Q: What does PBEsol on HSE06 geometries give for a substitutional Mg impurity at the Si site paired with a missing N atom (MgSi–VN) in beta-silicon nitride (charge -2, spin 1/2, on the N site with 3 Si at a mean 1.73 Å, about Cs symmetry, nucleus: N with 2 Si at 1.66 Å and 1 Mg at 2.00 Å, 3.05 Å from the atom with the most spin)?
A: The ¹⁴N Fermi contact hyperfine constant is 5.96 MHz, the dipolar hyperfine coupling T of ¹⁴N (A∥ = A_iso + 2T) is 0.67 MHz and the local spin population from Voronoi analysis is 0.018 electrons.